G0W0@ωB97X-D3(BJ)//ωB97X-D3(BJ) predicts that gaseous TaCl5(PH3) (name: pentachloro(phosphine)tantalum) (remark: not checked against measurements) has a binding energy of occupied level 7 (counted from the highest, with levels of like energy grouped) of 14.0 eV, a binding energy of occupied level 8 (counted from the highest, with levels of like energy grouped) of 14.8 eV, a binding energy of occupied level 9 (counted from the highest, with levels of like energy grouped) of 15.5 eV, a binding energy of occupied level 10 (counted from the highest, with levels of like energy grouped) of 22.5 eV, a binding energy of occupied level 11 (counted from the highest, with levels of like energy grouped) of 24.6 eV and a binding energy of occupied level 12 (counted from the highest, with levels of like energy grouped) of 25.4 eV.
DD-PBE0 on HSE06 geometries predicts that Ni on Y's site in cubic Y2O3 (space group Ia-3) (charge 0, spin 1/2, on the Y site with 6 O at a mean 2.28 Å, about Ci symmetry, nucleus: Y with 6 O at 2.24 to 2.33 Å, 3.96 Å from the atom with the most spin, mean of 2 alike) has a net spin on the atom (in its Voronoi cell) of 0.000 electrons.
BEEF-vdW on rev-vdW-DF2 geometries predicts that an ordered monolayer of the carboxylic acid C12H25NO2 (R-COOH → RCOO* + ½ H2, R = 11-aminoundecyl) on bare Ta(110) (5.21 molecules per nm², 2 per cell) (remark: not checked against measurements; a carboxylate has bent over, and binds through its carbon too) has a reaction energy per molecule (from the uncoated surface and the gas, negative if favourable) of -3.46 eV.
r2SCAN ΔSCF gives an O atom (neighbours Ga at 1.87 Å (which has 5 O), In at 2.11 Å (6 O), In at 2.12 Å (6 O)) in amorphous mixed oxide of indium, gallium and zinc in the atomic proportions 3:2:1 (sample 7, generated by quenching, no defect introduced) (remark: not checked against measurements; a learned potential made the glass) a core-level O 1s binding-energy shift (relative to its element's mean in the defect-free film) of -0.28 eV.
rev-vdW-DF2 on r2SCAN+rVV10 geometries gives one lead atom on free-standing monolayer 1H-MoS2 with oxygen in place of one sulfur of the upper face (remark: not checked against measurements; assumes that the spin changes freely) a barrier to pass through the sheet from where it lands (from above) of 7.01 eV and a barrier to pass through the sheet from where it lands (from below) of 6.78 eV.
GGA-PBEsol gives an individual Zn adatom at the Rh(111) B-step with triangular microfacets (remark: the same calculation in r2SCAN+rVV10 missed its lab check on barriers) a hopping barrier on the upper terrace of 0.113 eV, a hopping barrier along the step's foot of 0.365 eV, a barrier for descending the step by a hop, from its upper edge of 0.422 eV, a Ehrlich-Schwoebel barrier by a hop (descent saddle less terrace saddle) of 0.325 eV, a barrier for descending the step by exchange, from its upper edge of 0.679 eV and a Ehrlich-Schwoebel barrier by exchange (descent saddle less terrace saddle) of 0.583 eV.
ωB97M-V/SMD//B3LYP-D4 predicts that the aqueous cleavage of the Si-N bond of SiH(NH2)2-NHSiH3 (a cluster model of hydrogen-rich nitride or polysilazane) by water (helped by H3PO4) (3 further explicit waters, etchant at 1 mol/L, associative path) (remark: this method missed its lab check; probably overstates the barrier, as another protonated group would leave first; another of the molecules may react from a side branch more easily; ωB97M-V's Si-N barriers are far below those from measured etch rates) has a gas-phase electronic part of the Gibbs energy barrier at 25 °C of 205.0 kJ/mol, a zero-point part of the Gibbs energy barrier at 25 °C of 6.9 kJ/mol, a thermal enthalpy part of the Gibbs energy barrier at 25 °C of -6.3 kJ/mol and an entropic (-TΔS) part of the Gibbs energy barrier at 25 °C of 12.8 kJ/mol.
HSE06 on r2SCAN+rVV10 geometries predicts that wurtzite-type GaN with zinc substituted on 16.7% and hafnium on 16.7% of the cation sites ((0001) film under 0% biaxial strain, one quasirandom Ga32Zn8Hf8N48 supercell, lowest of the unconstrained polarization-reversal paths found, 48 f.u. reversed) (remark: not checked against measurements) has a switching barrier of 88.3 meV per formula unit.
r2SCAN+rVV10 predicts that the reaction 1/2 Br2(g) → Br(surface) on initially clean Ag(111) after adsorption of 3.5 Br atoms per nm² (0.86 nm² surface cell) (remark: this method missed its lab check) has a mean reaction energy (from zero up to this coverage) of -1.97 eV and a mean reaction energy (from 1.2 per nm² up to this coverage) of -1.97 eV.
RPBE gives the fcc Cu Σ13 (510)[001] symmetric tilt grain boundary containing Zn (solute coverage of one atom per 0.98 nm²) (remark: the same calculation in r2SCAN missed its lab check) a segregation energy from a substitutional site in bulk Cu (negative if bound) (most stable site) of -0.20 eV.
BEEF-vdW on rev-vdW-DF2 geometries gives an ordered monolayer of the thiol C11H22S (R-SH → RS* + H*, R = undec-10-enyl, H* on a surface anion) on bare (10-10)-oriented GaN surface (remark: not checked against measurements; a small difference, which magnifies errors) a reaction energy per added molecule (on going from 2.43 to 3.04 per nm², negative if favourable) of -3.1 eV and a reaction energy per added molecule (on going from 3.04 to 4.06 per nm², negative if favourable) of -3.0 eV.
r2SCAN+rVV10//rev-vdW-DF2 predicts that adsorbed SiH(CH3)3 on Mo(110) with preadsorbed Br at 5.3 atoms/nm² (surface cell area 1.12 nm²) (remark: the same calculation in rev-vdW-DF2 missed its lab check on clean surfaces; the layer rearranges into a higher form than its reference, and a lower one may exist) has an adsorption energy (negative if bound) of -0.52 eV.
r2SCAN on HSE06 geometries predicts that Al on Hf's site next to W on Hf's site in HfZrO4 (space group Pc) (polar orthorhombic phase, Hf and Zr in alternate (001) planes, charge 0, spin 1/2, about C1 symmetry, nucleus: Zr with 7 O at 2.06 to 2.27 Å, 3.39 Å from the atom with the most spin) (remark: not checked against measurements) has a quadrupole coupling eQVzz/h of ⁹¹Zr of 35.2 MHz.
PBEsol ΔSCF on HSE06 geometries predicts that an O atom (bonded to 2 Si at 1.64 to 1.66 Å with an angle of 139°; 2.0 Å from the defect's centre; 0.1 Å into the Si from the Si/SiO2 interface at the channel's lower face) at a Si dangling bond (backed by two Si and one O) with added F (charge 0; 0.2 Å into the amorphous SiO2 from the Si/SiO2 interface at the channel's lower face) in a stack of HfO2/nitrided SiO2 on Si(001) (remark: atoms' shifts narrowly missed their lab check; one small model of the interface; includes this model's interface dipole) has a core-level O 1s binding-energy shift (relative to the mean line inside the amorphous SiO2 on the channel's upper face without the defect) of -0.71 eV, an initial-state part of the O 1s shift (relative to the mean line inside the amorphous SiO2 on the channel's upper face without the defect) of 0.22 eV and a final-state (screening) part of the O 1s shift (relative to the mean line inside the amorphous SiO2 on the channel's upper face without the defect) of -0.93 eV.
r2SCAN on HSE06 geometries predicts that an interstitial Pt atom (Pt_{i}) in α-aluminum oxide (space group R-3c) (charge +1, spin 1/2, about C1 symmetry, nucleus: O with 4 Al at 1.91 to 2.03 Å and 1 Pt at 2.31 Å, 2.31 Å from the atom with the most spin) (remark: in a test radical the isotropic part was over 25% off the all-electron value) has an isotropic ¹⁷O hyperfine coupling a of -65.0 MHz and an axial ¹⁷O hyperfine coupling b (A∥ = a + 2b) of -14.3 MHz.
r²SCAN gives N_O + H near the interface of amorphous HfO2 on amorphous In2O3 (distance from interface 1 into the amorphous In2O3: 0.6 Å) (remark: one site in one model; includes a wider rearrangement of the stack; the passivant doesn't stay bonded at the defect; an unsure charge correction; its depth differs with its charge; not checked against measurements) a binding energy (positive if bound) relative to a free H atom (charge +4 before and after) of 3.18 eV.